Calculated properties

HSE06 on r2SCAN geometries gives an O atom (bonded to 1 In, 1 Ga and 1 Zn at 1.83 to 2.04 Å) in InGaZnO4 in a low-density amorphous state at 4.75 g/cm³ (undefected host, quenched structure no. 3) (remark: such values missed their lab check; a learned potential made the glass) an oxygen-17 quadrupolar coupling C_Q of 5.18 MHz.